First-principles data

formula  space group  case  method  enthalpy of solution of Sn [eV]  enthalpy of solution of Sn at saturation [eV]  change in crystal volume on incorporating a single tin impurity [Å^3]
orthorhombic Ti₂TaC₃  Pnma, orthorhombic  dilute-limit Sn incorporation  DFT-PBEsol  4.58  4.58  3.9
FeIr4  I4/m  dilute Sn solute  DFT (r2SCAN)  0.47  0.95  7.2
TiIrSi  Pnma  dilute Sn solute  DFT (r2SCAN)  1.10  1.36  10.3